{"formula": "Gd₃GaO₆", "sg": "Cmc2₁, No. 36", "xc": "DFT-r2SCAN", "rigidity modulus [GPa]": 62, "modulus of elasticity [GPa]": 163}